Computed values

vdW-DF2 run on (112̄0)-oriented LiLuTe₂ surface (space group R3̄m), 10.5 Å thick film (remark: doubtful: it includes the strain energy of another functional's geometry) finished: surface energy σ = 0.58 J/m2
HISS run on CoPtNi3 (space group I4mm), (110) surface, 3.6 Å film (remark: doubtful: it includes the strain energy of another functional's geometry) finished: surface energy σ = 1.29 J/m2